{"formula": "calcium fluoride hydride", "sg": "P4/nmm, tetragonal", "xc": "HSE06", "strong-absorption onset (α = 10 μm⁻¹) [eV]": 5.538, "R at 589 nm [%]": 5.802, "index of refraction at 589 nm": 1.635, "extinction coefficient k at 589 nm": 0.000, "index of refraction at 193 nm": 1.986, "extinction coefficient k at 193 nm": 0.411}
{"formula": "AuCu3-type YSn3", "sg": "Pm-3m", "xc": "rev-vdW-DF2", "lowest ω_opt(Γ) (< 0 if imaginary) [cm^-1]": 70.84}